DFT results

MnGa2S4 in I-42m / r2SCAN meta-GGA / electrons per atom (filled shells, Mn 3d) 5.3 / band centre from the valence band top (filled shells, Mn 3d) -2.63 eV / electrons per atom (filled shells, Ga 4s) 1.0 / band centre from the valence band top (filled shells, Ga 4s) -7.99 eV / electrons per atom (filled shells, Ga 4p) 1.7 / electrons per atom (filled shells, S 3p) 4.7
CsAgCu2S2 in C2/m / r²SCAN+rVV10 / electrons per atom (filled shells, S 3p) 5.0 / band centre from the valence band top (filled shells, S 3p) -3.20 eV